Simulation summary

MgO (Fm-3m), vacancy–N complex (VO–NO), charge +2, spin 1/2, about C2 symmetry, nucleus: Mg with 5 O at 2.03 to 2.11 Å and 1 N at 2.19 Å, 2.19 Å from the atom with the most spin, mean of 2 alike by DD-PBE0 on HSE06 geometries -> ²⁵Mg NQCC 3.21 MHz, net spin within the atom's Voronoi cell 0.038 electrons